At the DFT-HSE06 level, a slab model of the (100) surface of BiAu4Pd4 (slab thickness of about 9 Å, indexed in the ordered cell, Au atoms nearest the surface replaced with Cd) shows an electronic density of states near the Fermi level (within about 0.2 eV) of 0.396 states/eV per atom.
According to DFT-PBEsol, Ir4Co4RhTi3 (P2/m, no. 10) has a formation enthalpy of -0.53 eV per atom.
At the DFT-r2SCAN level, Pb_{Ga} in digallium pentatelluride (I4/m, no. 87) (1/16 substitution) shows a total magnetic moment per cell of 1 μB and a highest spin magnetic moment among all atomic sites of 0.117 μB.
At the HISS level, FeMn2Ge (F-43m, no. 216) shows an electronic density of states near the Fermi level (within about 0.2 eV) of 0.590 states/eV per atom, a spin polarization around the Fermi energy of -56.22 % and a highest spin magnetic moment among all atomic sites of 3.651 μB.
At the MACE-MPA-0 (machine-learned potential) level, a CoAuS2(010) slab (P2/c, no. 13) (thickness t = 9.9 Å) shows an E_surf of 0.52 J m-2.
At the DFT-r2SCAN level, a Fe7V6(10-11) slab (R-3m, no. 166) (thickness t = 3.9 Å) (remark: doubtful) shows an E_surf of 2.47 J m-2.
According to DFT-r2SCAN, v_{La}[0] (site 1 of 3) in InLa3O3 (C2/m, no. 12) (28-site supercell) has a mean outward NN displacement Δr around the defect of 0.535 Å and a largest host-atom relaxation distance of 0.916 Å.
According to SCAN, a neutral N interstitial in Sc2InAl3N6 (P-3m1) (48-atom cell) has a total magnetic moment per cell of 1 μB and a highest spin magnetic moment among all atomic sites of 0.232 μB.
At the r2SCAN+rVV10 level, Ni_{Cu} in In4CuAg (Cccm, no. 66) (1/6 substitution) (remark: doubtful) shows an electronic density of states near the Fermi level (within about 0.4 eV) of 0.341 states/eV per atom.
According to SevenNet-0 (machine-learned potential), C_{O} in Nb6O (C2/m, no. 12) (1/4 substitution) has a substitution energy of 1.01 eV.
According to DFT-r2SCAN, a Ni3Ru4(100) slab (C2/m, no. 12) (thickness t = 8.5 Å) has a calculated VBM–CBM gap of 0.00 eV.
According to MACE-MPA-0 (machine-learned potential), PtNi5CoFe (Immm, no. 71) has a formation enthalpy of -0.06 eV per atom.
According to DFT-r2SCAN, Al_{In}[0] in ordered Zr3In0.5Al0.5 (Pm-3, no. 200) (32-atom cell, μ_i = μ_i(pure element)) has an energy of formation of 0.10 eV.
At the BLYP level, TlOsO3 (R-3, no. 148) (remark: doubtful: the cells may be in different spin or electronic states, so their differences needn't come from the stated change) shows a calculated energy separation between the highest filled and lowest empty states of 0.092 eV.
According to DFT-r2SCAN, AlCdZn2Pt4 (Amm2, no. 38) (remark: doubtful) has an electronic density of states near the Fermi level (within about 0.4 eV) of 0.227 states/eV per atom.
At the WC level, an Al3RhRu2(10-10) slab (P-3m1, no. 164) (thickness t = 7.3 Å) shows a work function of 4.35 eV.
According to PET-OMat-S (machine-learned potential), a Ni2PtMo(100) slab (I4/mmm, no. 139) (thickness t = 7.5 Å) has an E_surf of 2.40 J m-2.
According to SevenNet-l3i5 (machine-learned potential), ordered AlP0.4As0.4Sb0.2 (R3m, no. 160) has a lowest q = 0 optical phonon frequency ν_opt (minus sign if imaginary) of 45.88 cm⁻¹.
According to PET-MAD-S 1.6 (machine-learned potential), an Al2GaPdLa(100) slab (Imm2, no. 44) (thickness t = 8.6 Å) has an E_surf of 1.27 J m-2.
According to DFT-HSE06, Ca2SrTeO6 (R-3, no. 148) has a calculated largest E_g near the Fermi energy of 5.215 eV and a calculated energy separation between the highest filled and lowest empty states of 5.215 eV.
At the DFT-r2SCAN level, a HgCdBeTe3(010) slab (Cm, no. 8) (thickness t = 10.9 Å) shows a CBM depth below vacuum of 3.71 eV.
According to r2SCAN+rVV10, In substituting for Pb (site 3 of 4) in MgPb7Se8 (P-1) (1 in 14) (remark: doubtful: it includes the strain energy of another functional's geometry) has a substitution energy of 0.53 eV.
At the DFT-r2SCAN level, MoHf5N6 (P-6m2, no. 187) shows an a-axis length of 3.100 Å and a c of 16.34 Å.
At the DFT-HSE06 level, the (010) surface of NbCoP (Pnma) (5.4 Å film) (remark: doubtful: it includes the strain energy of another functional's geometry) shows an E_surf of 2.80 J m-2.